Task: estimate the r2SCAN+rVV10 result for BiRuS (No. 14).
Answer: computed minimum direct band gap 0.66 eV

Q: What does DFT-HSE06 give for CaSnGeO5 (No. 15)?
A: The computed energy gap is 4.5 eV.

Q: What does r2SCAN+D4 give for GaGe2Si15Te2 (No. 164)?
A: The atomic volume is 22 A^3/atom.

Q: What does DFT-r2SCAN give for Mg14ZnO15 (No. 87)?
A: The modulus of rigidity (G) is 130 GPa and the elastic modulus is 310 GPa.

Q: What does HSE06, as a correction to r2SCAN+rVV10 give for a (001) slab of KVO2(SO4)·3H2O (No. 4)?
A: The HSE06 ionization potential is 8.49 eV.

Q: What does DFT-r2SCAN give for Cs2BeSiH6 (No. 156)?
A: The net magnetic moment μ is 0.0 μB per atom.

Q: What does DFT-r2SCAN give for a (111) slab of Zr2Ir (No. 140)?
A: The surface energy is 2.1 J m⁻².

Task: estimate the DFT-r2SCAN result for Pt2GeSi (No. 4).
Answer: density 11.94 g/cm3, ΔE vs. competing phases 185 meV atom⁻¹, cohesive energy of the solid 5.38 eV per atom and D(E_F) 0.37 per eV per atom

Task: estimate the r2SCAN+rVV10 result for SrDy3Si4 (No. 31).
Answer: density 6.33 g/cm3, ΔE vs. competing phases 38 meV atom⁻¹ and D(E_F) 0.44 per eV per atom

Task: estimate the r2SCAN+rVV10 result for CsBa4Si5 (No. 63) (remark: the magnetic order is undecided).
Answer: maximum local magnetic moment 0.06 μ_B, saturation magnetic polarisation J_s 0.02 T and abs(P(E_F)) 8 %

Q: What does DFT-r2SCAN give for Mo3AsTe3 (No. 148) (non-spin-polarized)?
A: The density is 7.05 g/cm3, the cohesive energy of the solid is 3.98 eV per atom and the D(E_F) is 0.61 per eV per atom.

Task: estimate the DFT-r2SCAN result for K8Sr8PbSn7HBr2Cl36F (No. 1).
Answer: enthalpy of formation -2.0 eV per atom

Q: What does DFT-HSE06 give for In4GeTe4 (No. 217)?
A: The computed minimum direct band gap is 1.54 eV.

Task: estimate the DFT-HSE06 result for Pb2Gd22O35 (No. 10).
Answer: computed energy gap 2.0 eV

Q: What does DFT-HSE06 give for lithium metagallate (LiGaO2) (No. 141)?
A: The computed energy gap is 5.4 eV.
When LiGaO2 (Pna21) is measured, the band gap is 5.2 eV.

Q: What does DFT-r2SCAN give for Lu2Te3 (R-3m)?
A: The B_0 is 19 GPa.